P2-NaCoO2 (P63/mmc), +1.5% shear strain between [1-100] and [0001] by PET-OMAD-S+D3(BJ) (machine-learned potential) => elastic strain energy 0.429 meV/atom, shearing stress (τ) 1.009 GPa